Calculated properties

Calculations on the reaction OH* + triazole → C2H2N3* + H2O (triazole = 1,2,4-triazole) on methylated amorphous SiO2 with 2.8 × 10¹⁴ Si-CH3/cm² and 1.4 × 10¹⁴ OH/cm² (SiOCH model) (1.45 nm² periodic slab model) with r²SCAN+rVV10 (remark: this method missed its lab check on barriers; one patch of a glass that a learned potential made; the slab may have a lower form) yield an activation barrier relative to the adsorbed state of 1.41 eV and an energy of the transition state with respect to the separated reactants of 0.42 eV. Calculations on the reaction Ge-H* + Hf(NMe2)4 → Ge-Hf(NMe2)3* + HNMe2 (ligand exchange on a hydrogen-ended surface) on Ge(111) surface with every top-layer Ge atom singly H-terminated (1.25 nm² simulation cell) with r²SCAN+rVV10 (remark: not checked against measurements) yield an E_a from the adsorbed state of 0.36 eV, an E_TS − E(separated reactants) of -0.25 eV, a backward barrier from the adsorbed products of 0.60 eV and an overall energy barrier including desorption (largest rise from any state to a later one) of 0.43 eV. Calculations on the reaction O-H* + RuCpEt(CO)2 → O-Ru(C5H5)(CO)2* + C2H6 (RuCpEt(CO)2 = dicarbonyl(cyclopentadienyl)(ethyl)ruthenium) on (0001) surface of β-Si3N4 with 6.0 OH and 6.0 NH groups per square nanometre (1.50 nm² periodic slab model) with rev-vdW-DF2//r²SCAN+rVV10 (remark: r2SCAN+rVV10 missed its lab check on barriers; the slab has a lower form) yield an activation barrier relative to the adsorbed state of 1.26 eV and an energy of the transition state with respect to the separated reactants of 0.69 eV. Calculations on the reaction Ru(EtCp)(NC4H4) → C11H12NRu* + H* (by C-H scission; Ru(EtCp)(NC4H4) = (ethylcyclopentadienyl)(pyrrolyl)ruthenium) on Cu2O(100) model of the Cu native oxide, with 5.6 bridging OH sites per nm² (1.43 nm² periodic slab model) with HSE06-D3(BJ)//r²SCAN+rVV10 (remark: r2SCAN+rVV10 missed its lab check on barriers) yield an activation barrier relative to the adsorbed state of 1.74 eV and an energy of the transition state with respect to the separated reactants of 0.46 eV. Calculations on the etch step (*Ge)(*GeH)(*Si)SiH + HF(g) → (*GeH)(*Si)SiHF + *GeH (HF breaking the Si-Ge back bond) on Si0.5Ge0.5(100)-(2×1):H (one H per dimer atom) (reactant geometry at Si: r(Si–H) = 1.49, r(Si–Si) = 2.36, r(Si–Ge) = 2.40 and 2.45 Å, scissile bond 2.40 Å, A_cell = 1.22 nm²) with r²SCAN+rVV10 (remark: this method missed its lab check on barriers; one random arrangement of the alloy) yield an E_a (from the adsorbed state) of 1.54 eV, an energy of the transition state with respect to the infinitely separated reactants of 1.30 eV and an activation energy of the reverse reaction of 1.67 eV. Calculations on the reaction EtSH → SEt* + H* (by S-H scission, with the H going to the surface's N; EtSH = ethanethiol) on bare TiN(100) (1.16 nm² cell) with RPBE//r²SCAN+rVV10 (remark: r2SCAN+rVV10 missed its lab check on barriers) yield an activation barrier relative to the adsorbed state of 0.32 eV and an energy of the transition state with respect to the separated reactants of 0.37 eV. Calculations on the reaction O-H* + GaMe3 → O-GaMe2* + CH4 (first ligand exchange) on hydroxylated (-111) surface of monoclinic ZrO2, bearing 4.5 bridging OH groups per square nanometre (1.33 nm² simulation cell) with r²SCAN+rVV10 (remark: this method missed its lab check on barriers) yield an E_a from the adsorbed state of 0.96 eV, an E_TS − E(separated reactants) of -0.40 eV and a backward barrier from the adsorbed products of 0.92 eV. With r²SCAN+rVV10, we obtain for the etch step (*Si)2(*SiBr)SiBr → (*Si)2SiBr2 + *Si (Br moving from its neighbour; once the site has reacted with 1 Br2) on bare Si(100) slab with p(2×2) buckled dimer rows (in-plane supercell area: 1.18 nm2) (remark: this method missed its lab check on barriers) a kinetic barrier of 1.68 eV.